First-principles data

We ran PET-MAD-S 1.6 (machine-learned potential) on BaPdP (P63/mmc) and found that its lowest optical phonon frequency at Γ (imaginary shown as negative) is 69.66 1/cm. When Rh7Al (Fm-3m, no. 225) is calculated with GFN1-xTB (tight binding), the lowest optical phonon frequency at Γ (imaginary shown as negative) is 108.7 1/cm. We ran SevenNet-0 (machine-learned potential) on MgBi2HfO6 (R3, no. 146) (+3% shear strain between [11-20] and [0001]) and found that its lowest optical phonon frequency at Γ (imaginary shown as negative) is 69.50 1/cm. When Cu3Sn (P63/mmc, no. 194) (+2.25% shear strain between [1-100] and [11-20]) is calculated with r2SCAN meta-GGA, the lowest optical phonon frequency at Γ (imaginary shown as negative) is 85.48 1/cm. We ran vdW-DF2 on In4P2AsSb (P3m1, no. 156) (-3% biaxial strain in the (0001) plane, other dimensions held) and found that its lowest optical phonon frequency at Γ (imaginary shown as negative) is 22.25 1/cm. When PtAl4 (I4/mmm) is calculated with DFT-LDA, the lowest optical phonon frequency at Γ (imaginary shown as negative) is 70.79 1/cm. We ran r2SCAN meta-GGA on RbYS2 (P63/mmc) (+2.25% biaxial strain in the (10-10) plane) and found that its lowest optical phonon frequency at Γ (imaginary shown as negative) is 42.13 1/cm. We ran r2SCAN meta-GGA on Ba2ZnTe2F2 (P-4m2, no. 115) (+3.38% shear strain between [001] and [100]) and found that its lowest optical phonon frequency at Γ (imaginary shown as negative) is 61.96 1/cm, its average high-frequency dielectric constant is 5.203 and its direction-averaged n(0) is 2.281. We ran r2SCAN meta-GGA on PbGe4SeTe4 (I4/mmm) and found that its lowest optical phonon frequency at Γ (imaginary shown as negative) is -110.9 1/cm. We ran r2SCAN meta-GGA on ScAlPAs (R3m) (-1% biaxial strain in the (11-20) plane) and found that its lowest optical phonon frequency at Γ (imaginary shown as negative) is 32.51 1/cm, its average high-frequency dielectric constant is 8.136 and its direction-averaged n(0) is 2.852. We ran rVV10 on ZrTiSe4 (P2/m, no. 10) and found that its lowest optical phonon frequency at Γ (imaginary shown as negative) is -72.11 1/cm. When ScTi5 (P-62m, no. 189) is calculated with PET-OMAD-S (machine-learned potential), the lowest optical phonon frequency at Γ (imaginary shown as negative) is 132.2 1/cm. We ran HSE06 hybrid DFT on beta-ZrSi (Cmcm, no. 63) (+1% biaxial strain in the (010) plane) and found that its lowest optical phonon frequency at Γ (imaginary shown as negative) is 153.3 1/cm. When Ga5AsSb4 (R3m, no. 160) is calculated with GGA-PBEsol, the lowest optical phonon frequency at Γ (imaginary shown as negative) is 33.39 1/cm. We ran GFN1-xTB (tight binding) on Pb3CdTe4 (C2/m, no. 12) and found that its lowest optical phonon frequency at Γ (imaginary shown as negative) is 60.88 1/cm. We ran r2SCAN meta-GGA on Al2S2Se (Immm, no. 71) and found that its lowest optical phonon frequency at Γ (imaginary shown as negative) is 68.99 1/cm.